r2SCAN+D3(BJ) predicts that In₂BiSbTe₆ (Cm) has a lowest zone-center optical phonon frequency (negative if imaginary) of 36.04 cm⁻¹.